Calculations on Pd2AuH2 (I4/mmm) with DFT (r2SCAN) yield a magnetic moment of 0.00 μB/atom.